volume diffusion of tin in ruthenium | r2SCAN (remark: this method missed its lab check) | diffusion activation energy Q, including any defect formation 4.78 eV
Cl GB diffusion in fcc Ir (along the Σ7 (321)[-111] symmetric tilt GB) | RPBE (remark: the same calculation in r2SCAN missed its lab check) | Arrhenius activation energy for diffusion along [-111], including any point-defect formation term 2.08 eV | Arrhenius activation energy for diffusion along [1-45], including any point-defect formation term 2.33 eV | activation energy difference relative to bulk diffusion, along the easiest direction -0.89 eV | Qgb − Qv + E_seg (minimum over directions, E_seg < 0 for segregation) -2.87 eV
Zn lattice diffusion in face-centred cubic Rh | PBEsol (remark: the same calculation in r2SCAN missed its lab check) | diffusion activation energy Q, including any defect formation 3.81 eV